Simulation summary

the first transition state in the aqueous cleavage of the Sn-O bond of SnF3-OSn(OH)3 (a cluster model of SnO2) by F⁻, 3 further explicit waters, etchant at 1 mol/L, a path on which the metal first binds the new group; at this point: Sn-F forms and H transfer
functional: B3LYP-D4/C-PCM
Sn(central)–O(leaving) bond length: 2.035 angstrom
imaginary frequency magnitude: 65 1/cm
d(Sn–F) of the forming bond: 3.108 angstrom
angle between the incoming and leaving groups at the reaction center: 75 deg

gaseous Sn(OH)(iPr-amd)⁺, doublet, cation of: (N,N'-diisopropylacetamidinato)(hydroxo)tin
functional: ωB97X-D3(BJ)
d(Sn–O): 1.974 angstrom
min. Sn-N distance (centre to ligand): 2.332 angstrom
longest Sn(center)–N(ligand) distance: 2.344 angstrom
angle between two Sn–N bonds: 55 deg
smallest N–Sn–O valence angle: 84 deg
max. bond angle N-Sn-O: 85 deg